First-principles data

GGA-PBEsol run on TiMoN2 [P-3m1] finished: ΔH_f = -1.20 eV atom⁻¹
r²SCAN run on ScBiO2Se [Cmcm] (remark: doubtful: it includes the strain energy of another functional's geometry) finished: ΔH_f = -2.08 eV atom⁻¹
GGA-PBEsol run on ordered Sb2S1.5Te1.5 [Cm] finished: ΔH_f = 0.05 eV atom⁻¹
LDA run on GeSiCSn [Cm] finished: ΔH_f = 0.43 eV atom⁻¹
r2SCAN+D4 run on In3GaSe2TeS [P31m] (remark: doubtful: it includes the strain energy of another functional's geometry) finished: ΔH_f = -0.60 eV atom⁻¹
GGA-PBE run on Sr2HfTiO6 [Fm-3m] (remark: doubtful: it includes the strain energy of another functional's geometry) finished: ΔH_f = -3.26 eV atom⁻¹
r²SCAN run on SrCa5Nb2O8 [I4/mmm] finished: ΔH_f = -2.61 eV atom⁻¹
optB88-vdW run on TiSnSe4 [P2/m], two-dimensional structure, 1-layer slab (remark: doubtful: it includes the strain energy of another functional's geometry) finished: ΔH_f = -0.61 eV atom⁻¹
GGA-PBEsol run on ZrTiN2 [R-3m] finished: ΔH_f = -1.91 eV atom⁻¹
PBE+D3 run on MgHgZnTe3 [P3m1] (remark: doubtful: it includes the strain energy of another functional's geometry) finished: ΔH_f = -0.44 eV atom⁻¹
r²SCAN run on HfScB4 [Immm] (remark: doubtful: it includes the strain energy of another functional's geometry) finished: ΔH_f = -1.00 eV atom⁻¹
WC run on Li2SiGeO5 [Cc] (remark: doubtful: it includes the strain energy of another functional's geometry) finished: ΔH_f = -2.17 eV atom⁻¹
SevenNet-l3i5 (machine-learned potential) run on Rh3Al [P63/mmc] finished: ΔH_f = -0.50 eV atom⁻¹
vdW-DF2 run on ordered NbW0.5Mo0.5S4 [Cm] (remark: doubtful: it includes the strain energy of another functional's geometry) finished: ΔH_f = -0.97 eV atom⁻¹
r²SCAN run on Fe2CoNiB4 [Pm] (remark: doubtful: it includes the strain energy of another functional's geometry) finished: ΔH_f = -0.22 eV atom⁻¹
PBE+D3(BJ) run on Sn3S2Se4 [C2/m], two-dimensional structure, 1-layer slab finished: ΔH_f = -0.33 eV atom⁻¹
r²SCAN run on Hf5ZrN6 [P-6m2] finished: ΔH_f = -1.97 eV atom⁻¹
MACE-MPA-0 (machine-learned potential) run on ZrTeSe, sheet finished: ΔH_f = -1.11 eV atom⁻¹
PW91 run on Ga2Al2PN3 [I-42m] (remark: doubtful: it includes the strain energy of another functional's geometry) finished: ΔH_f = -0.76 eV atom⁻¹
GGA-PBE run on BeZnO2 [I-42d] finished: ΔH_f = -2.03 eV atom⁻¹
SevenNet-l3i5 (machine-learned potential) run on TaNb3P4 [Cm] finished: ΔH_f = -0.99 eV atom⁻¹
PW91 run on Ta4NbVC4 [C2/m] (remark: doubtful: it includes the strain energy of another functional's geometry) finished: ΔH_f = -0.62 eV atom⁻¹
PET-OMAD-S (machine-learned potential) run on Y2Al3SnSi [Cm] finished: ΔH_f = -0.50 eV atom⁻¹
optB88-vdW run on SnScSbTe4, sheet finished: ΔH_f = -0.58 eV atom⁻¹
GGA-PBE run on HfZrNbGeO8 [P222] finished: ΔH_f = -2.76 eV atom⁻¹
PET-OMAD-S (machine-learned potential) run on PbGeSSe [Pmn21] finished: ΔH_f = -0.38 eV atom⁻¹
revTPSS run on MgSn3O4 [Pmm2], two-dimensional structure, 1-layer slab (remark: doubtful: it includes the strain energy of another functional's geometry) finished: ΔH_f = -1.53 eV atom⁻¹
r²SCAN run on Cs3P2Br9 [P-3m1] finished: ΔH_f = -1.25 eV atom⁻¹
GGA-PBEsol run on La4N3F3 [P2/m] finished: ΔH_f = -2.53 eV atom⁻¹
PBEsol+D3(BJ) run on BiSbS3, two-dimensional structure (remark: doubtful: it includes the strain energy of another functional's geometry) finished: ΔH_f = -0.33 eV atom⁻¹
LDA run on GaAl2 [I4/mmm] (remark: doubtful: it includes the strain energy of another functional's geometry) finished: ΔH_f = 0.03 eV atom⁻¹
GGA-PBE run on Ta3NbC4 [P4/mmm] finished: ΔH_f = -0.65 eV atom⁻¹